Calculated properties

Experimentally, W2B (I4/mcm) has a formation enthalpy of -65.3 kJ/mol (tetragonal C16 CuAl2-type, 298 K).
Q: What does DFT (PBEsol) give for W2B (space group I4/mcm)?
A: The enthalpy of formation is -0.30 eV atom⁻¹.

Task: estimate the DFT (PBEsol) result for orthorhombic Mo5Pt (space group Cmmm) (remark: without LO-TO splitting).
Answer: highest optical phonon frequency at Γ 242 cm⁻¹

Q: What does DFT (r2SCAN) give for tetragonal GaAl2P3 (space group I-4m2) (1 GPa) (remark: without LO-TO splitting)?
A: The highest optical phonon frequency at Γ is 465 cm⁻¹.

Task: estimate the DFT (r2SCAN) result for orthorhombic TaW3Mo4 (space group Pmmm).
Answer: resistivity ρ at 300 K 4.7 μΩ·cm

Q: What does PET-OMAD-S (machine-learned potential) give for SrYScTe4 (space group P2/m) (+1.6% biaxial strain in the (001) plane)?
A: The lowest zone-centre optic mode frequency (negative when imaginary) is 45.52 cm⁻¹.

Task: estimate the DFT (r2SCAN) result for tetragonal Cu2ZnPbSe4 (space group I-42m).
Answer: lowest zone-centre optic mode frequency (negative when imaginary) 55.90 cm⁻¹

Q: What does HLE17 give for cubic HfRuCoAl (space group F-43m) (lattice fixed to that of HfRuIrAl)?
A: The mean Fermi speed is 3.283 10⁵ m/s and the largest atomic spin magnetic moment is 0.842 Bohr magnetons.

Q: What does DFT (r2SCAN) give for tetragonal Pt2Pd (space group I4/mmm)?
A: The (ρλ)_ab is 4.312 10⁻¹⁶ Ω m² and the c-axis resistivity–mean free path product is 4.380 10⁻¹⁶ Ω m².

Task: estimate the DFT (PBEsol) result for tetragonal Al2GeSe (space group I-42d).
Answer: effective mass of electrons 0.33 m₀

Q: What does DFT (PBEsol) give for orthorhombic Rb2CaI3Cl (space group Immm)?
A: The enthalpy of formation is -1.85 eV atom⁻¹.

Task: estimate the HSEsol result for L10 CoPt (space group P4/mmm) (remark: doubtful: the cell isn't fully relaxed; without LO-TO splitting).
Answer: highest optical phonon frequency at Γ 220 cm⁻¹

Task: estimate the MACE-MPA-0 (machine-learned potential) result for cubic Hf3TiCN3 (space group Pm-3m) (remark: without LO-TO splitting).
Answer: highest optical phonon frequency at Γ 538 cm⁻¹